Computed values

formula & symmetry & system & theory & remark & ²⁷Al Fermi contact coupling A_iso [MHz] & axial part b of the aluminum-27 hyperfine interaction (A∥ = A_iso + 2b) [MHz] \\
\hline
α-alumina & No. 167 & silicon–vacancy complex (Si_Al–V_Al), charge -1, spin 1/2, about C1 symmetry, nucleus: Al with 6 O at 1.83 to 1.97 Å, 1.87 Å from the atom with the most spin & DD-PBE0 on HSE06 geometries & the isotropic part lacks core polarization & -24.3 & 1.31 \\
aluminum nitride & - & vacancy–vacancy complex (V_Al–V_N), charge +3, spin 3/2, about Cs symmetry, nucleus: Al with 4 N at 1.87 to 1.89 Å, 1.89 Å from the atom with the most spin, mean of 2 alike, the higher in isotropic coupling's size of 2 such & DD-PBE0 on HSE06 geometries & a state with opposed spins is lower; the ground state is unsure; the isotropic part lacks core polarization & -9.60 & 0.30 \\